Computed values

[rev-vdW-DF2] CH3CH2OH* dissociation to CH2CH2OH* and H* on the Ru(0001) surface at a Cp precoverage of 1.9 nm⁻², slab area 1.59 × 10⁻¹⁴ cm² per cell (remark: this method missed its lab check on clean surfaces' barriers; the clean surface's cell may differ in width): transition-state energy relative to that on the clean surface, both referenced to the gas phase = 0.29 eV
[rev-vdW-DF2] surface step RuCl4* + Al* → RuCl3* + AlCl* on the Al-terminated RuAl(100) surface carrying 14.9 preadsorbed Al per nm², slab area 1.07 × 10⁻¹⁴ cm² per cell (remark: this method missed its lab check on clean surfaces' barriers; the layer is metastable; the clean surface's value is doubtful; the barrier may be too low, as DFT didn't follow the whole path; only an estimate, as no saddle converged; further bonds break past the saddle): transition-state energy relative to that on the clean surface, both referenced to the gas phase = 0.50 eV
[optB88-vdW//rev-vdW-DF2] SiCl4* → SiCl3* + Cl* step on Co/Si-terminated CoSi(100) carrying 1.3 preadsorbed N,N'-diisopropylacetamidinate (iPr-amd) ligands per nm², 1.56 nm² cell, iPr-amd: N,N'-diisopropylacetamidinate (remark: the same calculation in rev-vdW-DF2 missed its lab check on clean surfaces' barriers; DFT didn't follow the whole path; the clean surface's cell may differ in width): transition-state energy relative to that on the clean surface, both referenced to the gas phase = -0.01 eV
[r2SCAN+rVV10//rev-vdW-DF2] the reaction RhCp(CO)2* + O* → Rh(cyclo[CCHCHCHCH])(CO)2* + OH* on Rh(211) precovered with 7.9 O per nm², 1.78 nm² cell (remark: the same calculation in rev-vdW-DF2 missed its lab check on clean surfaces' barriers; the barrier may be too high, as the path starts above the reactants' lowest state; the layer rearranges into a higher form than its reference, and a lower one may exist; the slab's lower magnetic state isn't used; the clean surface's cell may differ in width): transition-state energy relative to that on the clean surface, both referenced to the gas phase = 3.57 eV
[optB88-vdW//rev-vdW-DF2] reaction Mo(CH2CHCH2)Cp(CO)2* → MoCp(CO)2* + CH2CHCH2* on Mo(110) precovered with 4.6 O per nm², slab area 1.75 × 10⁻¹⁴ cm² per cell (remark: the same calculation in rev-vdW-DF2 missed its lab check on clean surfaces' barriers; the clean surface's value is doubtful): transition-state energy relative to that on the clean surface, both referenced to the gas phase = 0.72 eV
[rev-vdW-DF2] CHC(a) → CH(a) + C(a) on Ir(111) precovered with 5.8 × 10¹⁴ N atoms/cm², slab area 1.03 × 10⁻¹⁴ cm² per cell (remark: this method missed its lab check on clean surfaces' barriers; the clean surface's value is doubtful): transition-state energy relative to that on the clean surface, both referenced to the gas phase = 1.63 eV
[RPBE//rev-vdW-DF2] the reaction Sc(N(CH3)2)3* → Sc(N(CH3)2)2* + N(CH3)2* on Al/Sc-terminated Al3Sc(111) precovered with 5.4 C2H5 per nm², 2.03 nm² cell (remark: the layer rearranges into a higher form than its reference, and a lower one may exist; it binds differently on the clean surface): transition-state energy relative to that on the clean surface, both referenced to the gas phase = 3.42 eV
[RPBE//rev-vdW-DF2] elementary step MoOCl4* → MoOCl3* + Cl* on the Si termination of tetragonal MoSi2(112) at 7.3 nm⁻² H precoverage, slab area 1.24 × 10⁻¹⁴ cm² per cell (remark: the saddle has no imaginary mode on a rigid slab; the surface itself rearranges; the layer rearranges into a higher form than its reference, and a lower one may exist): transition-state energy relative to that on the clean surface, both referenced to the gas phase = 1.12 eV
[rev-vdW-DF2] the reaction Cu(P(CH3)3)(Cp)* → Cu(cyclo[CCHCHCHCH])(P(CH3)3)* + H* on Al-terminated θ-CuAl2(001) precovered with 3.3 (Cp) per nm², 1.83 nm² cell (remark: this method missed its lab check on clean surfaces' barriers; the surface itself rearranges; the layer rearranges into a higher form than its reference, and a lower one may exist; the search may have missed a lower arrangement of the layer; it binds differently on the clean surface): transition-state energy relative to that on the clean surface, both referenced to the gas phase = 1.00 eV
[rev-vdW-DF2] dissociation of adsorbed SiH2Cl2 into adsorbed SiH2Cl and Cl on the Br-covered, Si-terminated TaSi2(10-12) surface (7.9 Br nm⁻²), slab area 1.53 × 10⁻¹⁴ cm² per cell (remark: this method missed its lab check on clean surfaces' barriers; the layer has a lower arrangement that the search missed; the surface itself rearranges; the layer rearranges into a higher form than its reference, and a lower one may exist; may include a further rebuilding of the surface; only an estimate, as no saddle converged; it binds differently on the clean surface): transition-state energy relative to that on the clean surface, both referenced to the gas phase = 2.62 eV
[optB88-vdW//rev-vdW-DF2] reaction Ti(CH3)Cl3* → TiCl3* + CH3* on Si-terminated C54-TiSi2(111) precovered with 8.8 CH3 per nm², slab area 1.36 × 10⁻¹⁴ cm² per cell (remark: the same calculation in rev-vdW-DF2 missed its lab check on clean surfaces' barriers; the surface itself rearranges; the layer rearranges into a higher form than its reference, and a lower one may exist; may include a further rebuilding of the surface; only an estimate, as no saddle converged; it binds differently on the clean surface): transition-state energy relative to that on the clean surface, both referenced to the gas phase = 2.81 eV
[r2SCAN+rVV10//rev-vdW-DF2] the reaction SiH4* → SiH3* + H* on Ni/Si-terminated NiSi(111) precovered with 0.6 iPr-dad per nm², 1.54 nm² cell, iPr-dad: 1,4-diisopropyl-1,4-diazabutadiene (remark: the same calculation in rev-vdW-DF2 missed its lab check on clean surfaces' barriers; the clean surface's cell may differ in width; the clean surface's value is doubtful; it binds differently on the clean surface; the top lies below the separated reactants or products): transition-state energy relative to that on the clean surface, both referenced to the gas phase = -0.17 eV
[RPBE//rev-vdW-DF2] Co(CH2CHCH2)(CO)3* → Co(CH2CHCH)(CO)3* + H* on the Si-terminated CoSi2(111) surface with 5.4 CH3/nm² preadsorbed, slab area 1.49 × 10⁻¹⁴ cm² per cell (remark: the surface itself rearranges; it binds differently on the clean surface): transition-state energy relative to that on the clean surface, both referenced to the gas phase = 0.79 eV
[optB88-vdW//rev-vdW-DF2] Si2H6(ads) → 2 SiH3(ads) on NbSi2(10-12) (Si-terminated) with a preadsorbed Si coverage of 13.7 nm⁻², slab area 1.53 × 10⁻¹⁴ cm² per cell (remark: the same calculation in rev-vdW-DF2 missed its lab check on clean surfaces' barriers; the layer has a lower arrangement that the search missed; it binds differently on the clean surface; the clean surface's value is doubtful): transition-state energy relative to that on the clean surface, both referenced to the gas phase = 1.04 eV
[RPBE//rev-vdW-DF2] elementary step SiH3N(CH3)2* → SiH2N(CH3)2* + H* on the Si termination of tetragonal WSi2(112) at 18.5 nm⁻² W precoverage, slab area 1.24 × 10⁻¹⁴ cm² per cell (remark: the saddle has no imaginary mode on a rigid slab; the layer is metastable; it binds differently on the clean surface): transition-state energy relative to that on the clean surface, both referenced to the gas phase = -2.71 eV
[r2SCAN+rVV10//rev-vdW-DF2] decomposition of SiHCl3* to SiHCl2* + Cl* on Ru/Si-terminated RuSi(110) in the CsCl structure type, preloaded with 12.3 O/nm², slab area 0.97 × 10⁻¹⁴ cm² per cell (remark: the same calculation in rev-vdW-DF2 missed its lab check on clean surfaces' barriers; the layer has a lower arrangement that the search missed; the barrier may be too high, as the path starts above the reactants' lowest state; the surface itself rearranges; counts from the reactant's rearranged layer; the top may be too high, as its layer is in a higher form than the reactant's; the search may have missed a lower arrangement of the layer; may include a further rebuilding of the surface; the clean surface's value is doubtful; it binds differently on the clean surface): transition-state energy relative to that on the clean surface, both referenced to the gas phase = 2.49 eV